Q: What does AM05 give for a neutral Cd interstitial in CsCdBr3 in P63/mmc (30-atom cell, from the pure elements) (remark: doubtful: it includes the strain energy of another functional's geometry)?
A: The defect formation enthalpy ΔH$_f$ is 1.65 eV.

Q: What does r²SCAN+rVV10 give for the (001) surface of MoCoGe in Pnma (3.5 Å film) (remark: doubtful)?
A: The density of electronic states g(E) within roughly 0.2 eV on either side of the Fermi level is 0.676 states/eV per atom.

Q: What does DFT (PBEsol) give for a neutral Zr-on-Nb antisite defect (Zr$_\text{Nb}$) in NbZr$_2$ in P4/nmm (niobium-rich, 24 atoms/cell)?
A: The defect formation enthalpy ΔH$_f$ is 0.16 eV.

Q: What does DFT (PBEsol) give for the (11$\bar{2}$0) surface of AgCu$_3$Ni in R3m (6.5 Å thick)?
A: The density of electronic states g(E) within roughly 0.2 eV on either side of the Fermi level is 0.571 states/eV per atom, the spin polarisation near the Fermi level is -21.17 % and the largest atomic spin magnetic moment is 0.412 Bohr magnetons.